Calculated properties

1. cubic BaZrO3 (Pm-3m), +0.75% biaxial strain in the (001) plane: PBE0 calculated E_g (direct) 5.658 eV [measured: unstrained BaZrO3 (cubic perovskite, Pm-3m): smallest direct gap = 5.3 eV (Gamma-Gamma)]
2. MgY4ScOs2 (R-3m), at 4.5 GPa: DFT (PBEsol) near-Fermi-level density of states (DOS, window half-width ≈ 0.2 eV) 0.807 states/eV per atom
3. FeNa2S2O6 (#12): PBE+U net magnetic moment μ 0.00 μ_B/atom
4. Cu2CoTi (#99), pressurized to 6 GPa: EAM (force field) (remark: doubtful: it relaxed to a cell whose proportions differ from the given one's by over 8%) atomic volume 12.6 Å3/atom
5. Zr2SnSrO6 (#123): vdW-DF-cx (remark: doubtful: it includes the strain energy of another functional's geometry) formation energy from the elements -3.05 eV atom⁻¹
6. InB5N5P (#156): DFT (r2SCAN) calculated band-gap energy 0.00 eV
7. Au6AgRbS4 (#8), uniaxial strain ε = -2% along [010]: DFT (PBE) atomic volume 27.6 Å3/atom
8. GaInSb2 (#156), uniaxial strain ε = -1% along [1-100]: DFT (PBE) strain energy E_s 0.633 meV atom⁻¹, longitudinal stress in uniaxial tension (+) or compression (−) -0.581 GPa
9. NbHf5C6 (#12), (001) biaxial strain, ε = +1%: DFT (r2SCAN) atomic volume 12.4 Å3/atom
10. RuZrSr2O6 (#12), uniaxial strain ε = -1.5% along [100]: DFT (PBEsol) maximum first-shell Ru–neighbour separation r_max 1.975 Å, average strain perpendicular to the loading direction 0.475 %
11. PdCoRu2Si8 (#160): DFT (PBEsol) formation energy from the elements -0.39 eV atom⁻¹
12. LaAl2B (P6222): DFT (PBE) lattice constant a 5.611 Å, c lattice constant 8.260 Å, crystallographic density D_x 4.505 g cm⁻³, ⟨d_NN⟩ 2.434 Å, min. B–1NN distance 2.203 Å, maximum first-shell B–neighbour separation r_max 2.203 Å